At the PBEsol ΔSCF on r2SCAN+rVV10 geometries level, a C atom (in C9H17HfN2O3; bonded to H and 2 C; C-C 1.34 to 1.48 Å) of the adsorbed product of the step O-Hf(C5H5)(NMe2)2* + O3 → O-Hf(NMe2)2(C5H5O3)* (earlier: HfCp(NMe2)3 binds at O-H and loses NMe2 as HNMe2) on silanol-terminated SiO₂ (α-cristobalite, (101) face) with 4.9 single ≡Si–OH sites per nm² (areal coverage of 0.61 per square nanometer) (remark: not checked against measurements; the product may have lower forms) shows a C 1s core-level shift with respect to C bound to H, 2 C and Hf in gas-phase CpHf(NMe2)3 of 0.10 eV.
According to r2SCAN+rVV10//rev-vdW-DF2, Si-terminated Mo₅Si₃(110) with an adlayer of SiH₃ (cell cross-section 1.01 nm^2) (remark: not checked against measurements) has an average formation energy per adsorbate at a coverage of 8.0 nm⁻², relative to gas-phase SiH₄ and H₂ of -0.54 eV and an average formation energy per adsorbate at a coverage of 9.0 nm⁻², relative to gas-phase SiH₄ and H₂ of -0.38 eV.
At the PBEsol ΔSCF on r2SCAN geometries level, V_N in c-BN (charge +1, atom: N with 4 B at 1.52 to 1.59 Å, 2.5 Å from the defect) (remark: such values missed their lab check) shows an EB(N 1s) − EB(N 1s, perfect crystal) of 0.74 eV.
According to rev-vdW-DF2, substitutional N at a site 5.2 Å below the Mo(111) surface (N does not stay on-site when relaxed) has a N z-coordinate relative to the top atoms of the clean slab (positive towards vacuum) of -4.45 Å, an off-site displacement of N of 1.42 Å, a nearest N–Mo separation of 2.05 Å, a N Bader charge of -1.32 e and a largest host-lattice atomic displacement u_max of 0.31 Å.